compound & space group & method & average DOS within approximately ±0.2 eV of the Fermi level [states/eV per atom] & avg. Fermi velocity v$_{F}$ [10⁵ m/s] \\
\hline
rock-salt HfN & Fm-3m & TASK & 0.283 & 11.56 \\